* anatase HfO2 (100), t_film = 6.0 Å: GGA-PBEsol surface energy 1.2 J/m^2
* RuTiO3 [R3c]: GGA-PBE ΔEf -2.0 eV per atom
* AlB2-type YB2 [P6/mmm], neutral H interstitial, 24-atom cell, Y-rich: r2SCAN+rVV10 (remark: doubtful: it includes the strain energy of another functional's geometry) formation enthalpy 0.0 eV
* AlGaN2 (11-20) [P3m1], t_film = 9.4 Å: GGA-PBE (remark: doubtful: it includes the strain energy of another functional's geometry) surface energy 2.0 J/m^2
* WMoTe4 [Pmma]: vdW-DF2 ΔEf 0.0 eV per atom
* Zn3Mg2S3Se2 [R3m]: PW91 theoretical band gap Eg 2.1 eV
* CrPtSb2 (10-10) [P-3m1], t_film = 14.3 Å: GGA-PBEsol mean nearest-neighbour distance 2.700 Å, slab thickness between the outermost nuclei 12.93 Å, shortest nearest-neighbor distance 2.664 Å
* LiMnVO4 [Cmcm]: DFT-LDA (remark: not the ground state) maximum local spin moment 4.238 Bohr magnetons
* Mg3PbSn2Se6 [C2/m]: GGA-PBE (remark: doubtful) static k value 69
* Ta [Im-3m], substitutional zirconium, sublattice concentration 1/32: GGA-PBE DOS within ~0.4 eV of EF 1.317 states/eV per atom
* PtSnS2Se2 [P3m1]: r2SCAN+D3(BJ) unit-cell edge length a 3.680 Å, c-axis length 11.49 Å
* In2GaP2Sb [P3m1], neutral P vacancy (next to 1 Ga and 3 In), 24-atom cell: GGA-PBEsol average outward relaxation of the first-neighbor shell around the defect -0.369 Å, max. displacement of host atoms 0.407 Å
* rock-salt PbSe [Fm-3m], I substituting for Se, 1 in 16: optB88-vdW (remark: doubtful) energy of substitution -0.1 eV
* NaC [I41/acd], (110) surface, 7.1 Å film: GGA-PBEsol surface energy 0.5 J/m^2
* Zn3MgSe4 [P-43m]: PET-OMAD-S (machine-learned potential) ΔEf -0.8 eV per atom
* SnHfO4 [Cmmm]: DFT-LDA theoretical band gap Eg 2.2 eV